Computed values

Task: estimate the r2SCAN+rVV10 result for a short-circuited TiN(111)/Hf0.5Zr0.5O2(001)/TiN(111) capacitor with a polar Pca2_1 film and Ti-terminated electrodes (8 cation planes thick, ordered alloy, rock-salt TiN strained to fit the film, abrupt single-domain model, polarization counted from cubic fluorite, with 1/2 O removed for each outermost cation at its top interface, polarized away from the top interface, planes counted from the interface that the polarization points away from) (remark: not checked against measurements; the film became distorted at an interface).
Answer: electronic density of states D(EF) in cation layer 1 0.29 per eV per cation, electronic density of states D(EF) in cation layer 2 0.020 per eV per cation, electronic density of states D(EF) in cation layer 3 0.0018 per eV per cation, electronic density of states D(EF) in cation layer 4 0.00028 per eV per cation, electronic density of states D(EF) in cation layer 5 0.00086 per eV per cation and electronic density of states D(EF) in cation layer 6 0.012 per eV per cation